Calculated properties

According to rev-vdW-DF2, the reaction TaCp(CO)4* → Ta(cyclo[CCHCHCHCH])(CO)4* + H* on Al-terminated Al3Ta(110) (remark: this method puts whole depositions too far uphill) has a ΔE_rxn (species adsorbed separately) of -0.25 eV. At the HSE06-D3(BJ)//r²SCAN+rVV10 level, the reaction Al (adatom) + Ga (top layer) → Al (top layer) + Ga (adatom) (an adatom's exchange into the top layer) on clean (110) surface of GaSb (1.58 nm² slab cell) (remark: not checked against measurements) shows an energy change of the reaction of -0.38 eV. According to rev-vdW-DF2//r²SCAN+rVV10, the reaction HfCl4 → HfCl3* + Cl* at a full inhibitor layer of bis(dimethylamino)dimethylsilane (bound by SiMe2(NMe2)2 + H* → SiC4H12N* + C2H7N; 1.9 per nm²) on disordered RuO₂ layer on Ru(0001), with 3.8 OH per nm² (a model of ruthenium's native oxide) (lateral cell area: 1.57 nm²) (remark: not checked against measurements; its electronic state is in doubt; one patch of a glass that a learned potential made) has a final-state energy with products adsorbed, relative to reactants at infinite separation of -1.39 eV. According to HSE06-D3(BJ)//r²SCAN+rVV10, the reaction OH* + ethanedithiol → C2H5S2* + H2O (ethanedithiol = 1,2-ethanedithiol) on methylated amorphous SiO2 (a model of SiOCH), with 2.8 Si-CH3 and 1.4 OH per nm² (1.45 nm² cell) (remark: not checked against measurements; one patch of a glass that a learned potential made; the slab may have a lower form) has a final-state energy with products adsorbed, relative to reactants at infinite separation of -0.11 eV, a ΔE, separated reactants → separated products of 0.08 eV and a by-product desorption energy of 0.19 eV. According to r²SCAN+rVV10, the reaction Si-N + HF → Si-F + H-N of one molecule with one Si-N bond in amorphous SiOCN with 11% H (modelled as Si40O40N18C10H14) (at one 1.77 Å bond picked as typical, with the attacked Si bonded to 1 O, 2 N and 1 C, and the leaving N to 3 Si at angles of 107° and 122° to the bond) (remark: this method missed its lab check on reaction energies; the glass is a bond-switching model; the molecule splits at another bond first; the attacked bond doesn't fully break) has a reaction energy ΔE referenced to the isolated molecule and the bare glass, negative if favorable of 0.19 eV. According to optB88-vdW//rev-vdW-DF2, O loss from CH₃C(CH₃)O* to give CH₃CCH₃* and O* on Si-terminated C49-TiSi₂(021) (a axis shortest, b axis longest) (remark: not checked against measurements; the surface itself rearranges) has a ΔE_rxn (species adsorbed separately) of -0.61 eV. At the r²SCAN+rVV10//rev-vdW-DF2 level, the W(C₂H₅)F₂* fragmentation step giving WF₂* + C₂H₅* on an W(110) slab (remark: this method puts whole depositions too far uphill) shows a ΔE_rxn (species adsorbed separately) of -0.47 eV. At the optB88-vdW//rev-vdW-DF2 level, the reaction AlH(Me-amd)* → Al(Me-amd)* + H* on Co(0001) (Me-amd: N,N'-dimethylacetamidinate) (remark: this method puts whole depositions too far uphill) shows a ΔE_rxn (species adsorbed separately) of -0.09 eV.